DFT results

Zr2Fe3Sn [P63/mmc]
functional: r²SCAN
Zr spin moment magnitude (with SOC): 0.72 μ_B
Fe spin moment magnitude (with SOC): 2.48 μ_B
spin contribution to the total magnetic moment with SOC: 4.75 μB per formula unit

Cs2VCl6 [I4/mmm]
functional: r2SCAN+U+rVV10
electron DOS effective mass: 1.9 m_0
effective density of states in the conduction band at 300 K: 6.4e+19 cm^-3
ΔE to next CB (same spin): 0.14 eV
exchange splitting between the conduction band minima of the two spin channels: 0.82 eV
effective mass of holes: 5.7 m_0
m*_DOS,h: 3.4 m_0